Simulation summary

HfSnO₄ in P2₁/c by r²SCAN -> atomic volume 12.3 Å³ per atom